Simulation summary

## Al2GaInNi4 [#47]
DFT (r2SCAN) results
density of states within about 0.2 eV of the Fermi level: 0.413 states/eV per atom

## InGa3Al2P6 [Pm]
DFT (PBEsol) results
remark: doubtful
mean electron effective mass: 0.30 electron masses

## alpha-magnesium sulphate, +5.4% shear strain between [010] and [100]
HSE06@PBE results
theoretical smallest direct gap: 7.509 eV

## tetratantalum hafnium pentacarbide (HfTa4C5) [#71], -0.5% uniaxial strain along [001]
DFT (PBE) results
volume: 11.4 Å³ per atom